formula; symmetry; case; method; remark; result
W(110) (clean surface); -; "reaction Hf(NMe2)4 → Hf(NMe2)3* + NMe2* (Hf(NMe2)4 = tetrakis(dimethylamido)hafnium) at a full inhibitor layer of 1-hexyne (bound by BuCCH → C6H9* + ½ H2; 5.4 per nm²), less one molecule per cell,, A = 1.48 nm², P = 10 Pa"; transition-state theory on r²SCAN+rVV10; "not checked against measurements; from a constrained structure, not a true saddle; the final products' energy is unknown; with estimated vibrations"; "base-10 logarithm of the per-site net rate in s⁻¹ at 150 °C, assuming no competing reactions -52.4; base-10 logarithm of the per-site net rate in s⁻¹ at 250 °C, assuming no competing reactions -43.8; base-10 logarithm of the per-site net rate in s⁻¹ at 350 °C, assuming no competing reactions -37.8"
single gas-phase pair of neutral Sc and Rh atoms; -; lowest-energy spin-unrestricted solution found; scalar-relativistic CCSD(T); unlike r2SCAN's; "twice the total spin projection (2S_z) at 0.45 Å 2; twice the total spin projection (2S_z) at 0.5 Å 2"
the reaction Me-amd* → CH3NC(CH3)NCH2* + H* on Al/Rh-terminated RhAl(110); -; Me-amd: N,N'-dimethylacetamidinate; RPBE//rev-vdW-DF2; -; activation barrier relative to the adsorbed reactant 0.91 eV
amorphous phase of InGaZnO4 (270 K/ps quench); -; "In atom (bonded to 5 O; to 4 O without the defect; 2.67 Å from the defect) at interstitial H (charge +1; as a hydroxyl; nearest metals Zn at 2.6 Å, In at 2.6 Å, In at 2.7 Å, Ga at 3.4 Å and Ga at 3.4 Å)"; DFT (r2SCAN); "such values missed their lab check, which had only other elements; a learned potential made the glass"; "¹¹⁵In NMR quadrupolar coupling parameter C_Q -301 MHz; η_Q 0.23"
Mo(110) (clean surface); -; "MoCl5 adsorbed on a full inhibitor layer of 1,2,4-triazole (bound by triazole → C2H3N3*; 2.6 per nm²), A = 1.54 nm², P = 10 Pa"; transition-state theory on r²SCAN+rVV10; "not checked against measurements; with estimated vibrations"; base-10 logarithm of the equilibrium fractional coverage of the intact adsorbate at 400 °C, without reactions 0.0
wurtzite Al0.67Sc0.33N with substitutional Ca (4.17% of cations) and substitutional O (4.17% of anions); -; stress-free, Al30Sc16Ca2N46O2 SQS supercell, one configuration; r²SCAN+rVV10; not checked against measurements; "a 3.303 Å; c lattice parameter 4.952 Å"
tetragonal CuAl2 (copper dialuminide); I4/mcm; substitutional Cr impurity at the Al site (CrAl); PBEsol on r²SCAN geometries; not checked against measurements; solution energy of Cr relative to bulk Cr and bulk Al 1.14 eV
a-Hf2Si2O5N2; -; reaction Si-O + H2O → Si-OH + H-O of one molecule with one Si-O bond, at the bond with the lowest TS energy found; r²SCAN+rVV10; "barely checked against measurements; a learned potential made the glass; probably about 0.2 eV too low, to judge by coupled cluster on molecules; the search is unsure in glasses with a metal; the attacked bond doesn't fully break; includes the molecule's move from another atom, where it may react more easily"; E_a (from the molecule's lowest state next to the bond) 0.68 eV
gas-phase reaction SeH(OiPr) → SeH(OH) + propene; -; -; ωB97M-V//PBE0-D3(BJ); not checked against measurements; "single-step enthalpy barrier at 298 K 237.9 kJ mol⁻¹; one-step free-energy barrier, ΔG‡, at T = 298 K and p = 1 bar 235 kJ mol⁻¹; one-step free-energy barrier, ΔG‡, at T = 500 K and p = 1 bar 234 kJ mol⁻¹; one-step free-energy barrier, ΔG‡, at T = 700 K and p = 1 bar 232 kJ mol⁻¹"
bare Cu(111); -; "reaction [C6H5N]H* + SiH3(NiPr2) → [C6H5N]SiH3* + HNiPr2 (SiH3(NiPr2) = (diisopropylamino)silane) at a full inhibitor layer of aniline (bound by aniline → C6H6N* + ½ H2; 5.4 per nm²), 1.48 nm² cell, gas at 10 Pa"; transition-state theory on r²SCAN+rVV10; "not checked against measurements; from a constrained structure, not a true saddle; the final products' energy is unknown; with estimated vibrations"; "base-10 logarithm of the per-site net rate in s⁻¹ at 150 °C, assuming no competing reactions -72.1; base-10 logarithm of the per-site net rate in s⁻¹ at 250 °C, assuming no competing reactions -58.6; base-10 logarithm of the per-site net rate in s⁻¹ at 350 °C, assuming no competing reactions -49.3"
monoclinic hafnium oxide; -; substitutional Au impurity at the Hf site (AuHf), net magnetization 1 μB (q = -4), 0 μB (q = -5); DFT (r2SCAN); "it has rearranged away from the named sites; one charge is never the lowest (negative U); an unsure charge correction; such barriers missed their lab check, and real ones can be far lower"; "classical barrier for electron capture at charge state -4 (configuration-coordinate diagram) 0.00 eV; Marcus barrier for electron capture in charge state -4 0.00 eV"
isolated slab with 8 metal-atom layers built from bulk ferroelectric Pca21 ZrO2 in the (100) orientation; -; c as the polar axis, 2 O removed from each side per 26 Å² cell, 2 F added for every O removed; r²SCAN+rVV10; not checked against measurements; "cation layer 1 effective coordination number (layers numbered from the surface, mean of top and bottom) 6.5; cation layer 2 effective coordination number (layers numbered from the surface, mean of top and bottom) 6.8; cation layer 3 effective coordination number (layers numbered from the surface, mean of top and bottom) 6.8; cation layer 4 effective coordination number (layers numbered from the surface, mean of top and bottom) 6.8"
α-AlF3(01-12) (CN = 5 site); -; reaction Al(NH2)* + F* + NH3(g) → Al(NH2)2* + HF(g) at a top Al atom (originally bonded to 5 F), 1.92 nm² surface cell; RPBE//r²SCAN+rVV10; not checked against measurements; reaction energy ΔE for taking up the ligand 1.13 eV
initially bare NiSi(010), in the setting Pnma, whose b is the shortest axis, after adsorbing 14.2 Cl per nm²; -; reaction Cl(g) → Cl(surface), 1.13 nm² cell; rev-vdW-DF2//r²SCAN+rVV10; "not checked against measurements; a rebuilt layer, which a real surface needn't reach; the starting surface has a lower form"; average reaction energy from zero to this coverage -3.08 eV
gas-phase reaction Hf(OMe)3(OtBu) → Hf(OH)(OMe)3 + Me2C=CH2; -; -; ωB97M(2)//PBE0-D3(BJ); not checked against measurements; single-step enthalpy barrier at 298 K 254.9 kJ mol⁻¹
an isolated pair of neutral Na and Ba atoms; -; lowest electronic state found, relative to the separate atoms; scalar-relativistic LDA; not checked against measurements; "interaction energy at a separation of 1.8 Å 7.664 eV; interaction energy at a separation of 2 Å 4.172 eV; interaction energy at a separation of 2.2 Å 2.372 eV; interaction energy at a separation of 2.4 Å 1.373 eV; interaction energy at a separation of 2.6 Å 0.771 eV; interaction energy at a separation of 2.8 Å 0.315 eV"
OH-terminated amorphous TiO2 (4.1 OH nm⁻²); -; "tricarbonyl(trimethylenemethane)ruthenium adsorbed on a full inhibitor layer of ethanol (bound by EtOH + OH* → C2H5O* + H2O; 4.1 per nm²), less one molecule per cell,, A = 1.46 nm², P = 10 Pa"; transition-state theory on rev-vdW-DF2//r²SCAN+rVV10; "not checked against measurements; one patch of a glass that a learned potential made; with estimated vibrations"; base-10 logarithm of the equilibrium fractional coverage of the intact adsorbate at 250 °C, without reactions -9.5
gaseous As(SiH3)⁻; -; anion of: (silyl)arsenic; ωB97M-V//ωB97X-D3(BJ); -; multiplicity of the electronic ground state 2
gas-phase dissociative electron attachment e⁻ + Te(iPr)F → TeF + iPr⁻; -; -; ωB97M-V//ωB97X-D3(BJ); not checked against measurements; E_th (thermochemical, 0 K) 2.42 eV
wet-etch step in which aqueous HF cleaves the Si-H bond on silicon (modeled as the cluster Si(SiH3)(OH)2-H); -; associative pathway, 3 additional explicit waters, etchant concentration 1 mol/L; r²SCAN-D4/SMD//B3LYP-D4; "this method missed its lab check; the change with temperature is unreliable"; lg(k/s⁻¹) per bond from Eyring theory at 80 °C and c(etchant) = 1 mol/L 4.5
vacancy-compensated Gd-doped Pca2₁ Hf0.5Zr0.5O2, Gd on 6.25% of cation sites and vacancies on 1.56% of O sites; -; (111) film, equibiaxial strain +2%, one SQS realization, cell contents Hf15Zr15Gd2O63; DFT (LDA); not checked against measurements; "orientationally averaged static dielectric constant, clamped cell 26.2; through-thickness static dielectric constant at fixed strain 25.3; tr(ε_∞)/3 5.25; κ along the long axis a (static, fixed strain) 21.6; constant-strain static dielectric constant, b-axis component 27.5; clamped static relative permittivity along the polar axis c 29.4"
gaseous NbFCl⁻; -; triplet, anion of: chlorofluoroniobium; ωB97X-D3(BJ); a ground state's spin is unsure; "Hirshfeld charge of the niobium atom -0.24 e; Hirshfeld charge of the fluorine atom -0.36 e; Hirshfeld charge of the chlorine atom -0.40 e; Hirshfeld ρ_s(Nb) 2.00; Hirshfeld ρ_s(F) 0.00; Hirshfeld ρ_s(Cl) 0.01"
4H-SiC(0001) with a full monolayer of hydrogen atop the surface silicon atoms; -; "O atom (in HO2; bonded to H and O) of reacted O3 (split into OH (with H from the slab, on Si) and HO2 (with H from the slab, on Si)), surface coverage 1.02 nm⁻²"; r²SCAN ΔSCF on r²SCAN+rVV10 geometries; "not checked against measurements; other products may be lower"; initial-state contribution to the O 1s core-level shift relative to O bonded to O in gas-phase O3 -0.76 eV
electron-attachment-induced SiH3 loss from gas-phase Sn(SiH3)3 giving Sn(SiH3)2⁻; -; -; r²SCAN-D4//ωB97X-D3(BJ); not checked against measurements; E_th (thermochemical, 0 K) -0.09 eV
OH-terminated amorphous SiO2 (4.1 OH nm⁻²); -; full inhibitor layer of FC6H4NH2 (bound by FC6H4NH2 + OH* → C6H5NF* + H2O), 1.45 nm² periodic slab, molecular surface concentration 3.4 nm⁻²; r²SCAN+rVV10; "one patch of a glass that a learned potential made; the full layer is unfavourable at 200 °C and 100 Pa; the slab has a lower form; this layer may not form"; "energy of the highest occupied electronic state of the slab with respect to the vacuum level -5.61 eV; conduction-band edge of the slab with respect to the vacuum level -2.25 eV"
reaction AlH(Me-amd)* → Al(Me-amd)* + H* on Ru(0001); -; Me-amd: N,N'-dimethylacetamidinate; optB88-vdW//rev-vdW-DF2; this method puts whole depositions too far uphill; reaction energy at infinite separation of the adsorbed species 0.00 eV
Si-doped tetragonal HfO2 (P42/nmc) with 6.25% of the cation sites substituted; -; +1% biaxial strain relative to the polar phase's (111) plane, lowest-energy orientation for this phase, one Hf30Si2O64 SQS cell; DFT-PBEsol; "the same calculation in r2SCAN+rVV10 missed its lab check; the tetragonal cell is distorted, and is tetragonal only on average"; "orientationally averaged static dielectric constant, clamped cell 36.1; out-of-plane static dielectric constant (constant strain, fourfold axis ~55° from the surface normal) 50.2; smallest principal static relative permittivity, strain-clamped 21.8; intermediate principal low-frequency dielectric constant at constant strain, ionic plus electronic 32.2; largest principal low-frequency dielectric constant, clamped (fixed strain) 54.1"
the gas-phase reaction LaCp2I → LaCp2 + I; -; -; a collision-limit estimate on r²SCAN-D4//PBE0-D3(BJ); not checked against measurements; "log10 of an upper bound on the high-pressure rate constant in s⁻¹ at 200 °C -27.0; log10 of an upper bound on the high-pressure rate constant in s⁻¹ at 300 °C -19.5; log10 of an upper bound on the high-pressure rate constant in s⁻¹ at 400 °C -14.3"
gas-phase dissociative ionization e⁻ + Ta(NEt)Cl3 → TaCl3⁺ + NEt + 2 e⁻; -; -; ωB97M-V//ωB97X-D3(BJ); not checked against measurements; E_th (thermochemical, 0 K) 13.63 eV
gaseous Co(EtCp)⁺; -; cation of: (ethylcyclopentadienyl)cobalt; ωB97M-V//ωB97X-D3(BJ); -; multiplicity of the electronic ground state 4
polar orthorhombic ZrO2 containing Sn on 3.12% of cation sites and uncompensated V_O on 1.56% of O sites; -; zero stress, single Zr31SnO63 SQS, single domain, axis 1 ∥ long axis, axis 3 ∥ P (fluorite reference); DFT (r2SCAN); not checked against measurements; "elastic constant C11 335 GPa; elastic constant C22 363 GPa; elastic constant C33 364 GPa; elastic constant C23 119 GPa; elastic constant C13 94 GPa; elastic constant C12 123 GPa"
fcc Rh(111) / 4 atomic planes of W2N (fcc metal with ordered N in half of its octahedral holes)(001) / fcc Rh(111) junction; -; bottom/middle/top, surface cell ratio 15:5:15, ε_max = 2%, in-plane rotation of close-packed rows between adjacent crystals 4° (lower interface), 4° (upper interface), leads co-oriented; r²SCAN + Landauer transport; "this method missed its lab check on sharp joins of pure metals; an idealized interface; a layer is distorted or partly rebuilt; it has moments that may be an artifact; a lower structure may exist"; "specific resistance (resistance × area) 2.66 fΩ m²; 1 − T̄ (T̄ = mean electron transmission probability) 85.6 %; G/A (Landauer) 0.3220 ×10¹⁵ S/m²"